Crystal; Space group; Theory; Magnetic moment [μB/atom]
AlO4VZn; Imma; r²SCAN+U; 0.00
AlMnO8W2; Pc; r²SCAN+U; 0.00
BCeCrO5; C2/c; r²SCAN+U; 0.38
AlCr5; Cmmm; r2SCAN meta-GGA; 0.00
Ga3Ir4NiY2; P-4m2; r2SCAN meta-GGA; 0.07
Co3Ir3W2; Pm; r2SCAN meta-GGA; 0.00
AlLa2Sc; P4mm; r2SCAN meta-GGA; 0.00
MnFe2Ru; F-43m; r2SCAN meta-GGA; 0.00
C24H22CuN4O10S2; P-1; r²SCAN+rVV10; 0.02
Al9Co2Eu; P6/mmm; r2SCAN meta-GGA; 0.58
CoGaRuY2; Imm2; r2SCAN meta-GGA; 0.30
Ag2CaF8Zn; P-1; r2SCAN meta-GGA; 0.00